crystal & space group & theory & result \\
\hline
Zr3NiIrPtAl3 & P-6 & r2SCAN & Vzz at the Zr nucleus 5.62 ×10²¹ V/m²; electric field gradient asymmetry η at the zirconium nucleus 0.01; magnitude of the Zr quadrupole coupling constant 23.9 MHz; frequency of the uppermost Zr NQR line 7.17 MHz; Vzz at the Ni nucleus 3.46 ×10²¹ V/m²; electric field gradient asymmetry η at the nickel nucleus 0.00 \\
LuO(IO3) & Pca2_1 & r2SCAN+rVV10 & Vzz at the Lu nucleus 19.1 ×10²¹ V/m²; electric field gradient asymmetry η at the lutetium nucleus 0.29; magnitude of the Lu quadrupole coupling constant 1613 MHz; frequency of the uppermost Lu NQR line 343 MHz; Vzz at the I nucleus -58.0 ×10²¹ V/m²; electric field gradient asymmetry η at the iodine nucleus 0.17 \\
Cu2MnSbO4 & P-3m1 & r2SCAN+U & Vzz at the Cu nucleus -8.63 ×10²¹ V/m²; electric field gradient asymmetry η at the copper nucleus 0.00; magnitude of the Cu quadrupole coupling constant 45.9 MHz; frequency of the uppermost Cu NQR line 23.0 MHz; Vzz at the Mn nucleus 4.18 ×10²¹ V/m²; electric field gradient asymmetry η at the manganese nucleus 0.00 \\
Rb2NbNiS4 & Fddd & r2SCAN+rVV10 & Vzz at the Rb nucleus 2.02 ×10²¹ V/m²; electric field gradient asymmetry η at the rubidium nucleus 0.81; magnitude of the Rb quadrupole coupling constant 6.51 MHz; frequency of the uppermost Rb NQR line 3.59 MHz; Vzz at the Ni nucleus -18.2 ×10²¹ V/m²; electric field gradient asymmetry η at the nickel nucleus 0.22 \\
YZn4 & Cmcm & r2SCAN & Vzz at the Y nucleus 2.22 ×10²¹ V/m²; electric field gradient asymmetry η at the yttrium nucleus 0.59 \\
K3NaU2S6 & C2/m & r2SCAN+rVV10 & Vzz at the Na nucleus 0.38 ×10²¹ V/m²; electric field gradient asymmetry η at the sodium nucleus 0.23; magnitude of the Na quadrupole coupling constant 0.947 MHz; frequency of the uppermost Na NQR line 0.478 MHz \\
PrGeSi & Imma & r2SCAN & Vzz at the Ge nucleus -10.3 ×10²¹ V/m²; electric field gradient asymmetry η at the germanium nucleus 0.33; magnitude of the Ge quadrupole coupling constant 48.9 MHz; frequency of the uppermost Ge NQR line 8.07 MHz; Vzz at the Si nucleus -2.43 ×10²¹ V/m²; electric field gradient asymmetry η at the silicon nucleus 0.07 \\
K4Ag2AsP & Amm2 & r2SCAN+rVV10 & Vzz at the Ag nucleus -21.6 ×10²¹ V/m²; electric field gradient asymmetry η at the silver nucleus 0.20; Vzz at the As nucleus -6.62 ×10²¹ V/m²; electric field gradient asymmetry η at the arsenic nucleus 0.75; magnitude of the As quadrupole coupling constant 49.8 MHz; frequency of the uppermost As NQR line 27.1 MHz \\
CoNiAl2 & P4/mmm & r2SCAN & Vzz at the Co nucleus 0.70 ×10²¹ V/m²; electric field gradient asymmetry η at the cobalt nucleus 0.00; magnitude of the Co quadrupole coupling constant 7.15 MHz; frequency of the uppermost Co NQR line 1.53 MHz; Vzz at the Ni nucleus -0.61 ×10²¹ V/m²; electric field gradient asymmetry η at the nickel nucleus 0.00 \\
Rb2CuAmCl6 & C2/m & r2SCAN+rVV10 & Vzz at the Rb nucleus -0.82 ×10²¹ V/m²; electric field gradient asymmetry η at the rubidium nucleus 0.83; magnitude of the Rb quadrupole coupling constant 2.64 MHz; frequency of the uppermost Rb NQR line 1.46 MHz; Vzz at the Cu nucleus -3.88 ×10²¹ V/m²; electric field gradient asymmetry η at the copper nucleus 0.13 \\
Ba2GaBiSb & Pmmn & r2SCAN+rVV10 & Vzz at the Sb nucleus 21.8 ×10²¹ V/m²; electric field gradient asymmetry η at the antimony nucleus 0.54; magnitude of the Sb quadrupole coupling constant 287 MHz; frequency of the uppermost Sb NQR line 81.8 MHz \\
La10Ga3As3 & P-62m & r2SCAN & Vzz at the Ga nucleus 2.73 ×10²¹ V/m²; electric field gradient asymmetry η at the gallium nucleus 0.18; magnitude of the Ga quadrupole coupling constant 11.3 MHz; frequency of the uppermost Ga NQR line 5.67 MHz; Vzz at the As nucleus 6.62 ×10²¹ V/m²; electric field gradient asymmetry η at the arsenic nucleus 0.61 \\
YRuGa & Pnma & r2SCAN & Vzz at the Ga nucleus 4.64 ×10²¹ V/m²; electric field gradient asymmetry η at the gallium nucleus 0.06; magnitude of the Ga quadrupole coupling constant 19.2 MHz; frequency of the uppermost Ga NQR line 9.61 MHz \\
Ba4InSbO8 & Cmmm & r2SCAN & Vzz at the In nucleus -15.0 ×10²¹ V/m²; electric field gradient asymmetry η at the indium nucleus 0.03; magnitude of the In quadrupole coupling constant 280 MHz; frequency of the uppermost In NQR line 46.7 MHz; Vzz at the Sb nucleus -2.59 ×10²¹ V/m²; electric field gradient asymmetry η at the antimony nucleus 0.17 \\
CaGaO2Br & C2/m & r2SCAN & Vzz at the Ca nucleus -2.10 ×10²¹ V/m²; electric field gradient asymmetry η at the calcium nucleus 0.73; magnitude of the Ca quadrupole coupling constant 2.07 MHz; frequency of the uppermost Ca NQR line 0.419 MHz; Vzz at the Ga nucleus -6.99 ×10²¹ V/m²; electric field gradient asymmetry η at the gallium nucleus 0.31 \\
YScMn2Si2 & P4mm & r2SCAN & Vzz at the Mn nucleus 0.58 ×10²¹ V/m²; electric field gradient asymmetry η at the manganese nucleus 0.80; magnitude of the Mn quadrupole coupling constant 4.67 MHz; frequency of the uppermost Mn NQR line 1.28 MHz \\